First-principles data

r2SCAN+rVV10 predicts that a surface Al atom (bonded to 6 Ru and Al, and to 2 F of the adsorbate; 0.2 Å above the adsorbate-free surface's top heavy atom) beside reacted WF6 (split into F4W (on Al and Ru) and 2 × F (on Al and Ru)) on clean RuAl(110) (at a coverage of 1.00/nm²) (remark: other products may be lower) has a minimum bond distance r_min(Al–Ru) of 2.55 angstrom, a maximum Al–Ru bond length of 2.78 angstrom, a d_Al-Al of 2.87 angstrom, a length of the shortest aluminum–fluorine bond to the adsorbate of 1.77 angstrom and a largest Al(surface)–F(adsorbate) bond distance of 2.00 angstrom.